Q: What does r²SCAN+rVV10 give for K2Cu2HfTe4 (C222)?
A: The formation energy from the elements is -0.8 eV/atom.